According to r2SCAN, the (11-20) surface of Al2Pt4LaMg in R-3m, rhombohedral (4.3 Å thick) (remark: doubtful) has a DOS within ~0.2 eV of EF of 0.445 states/eV per atom.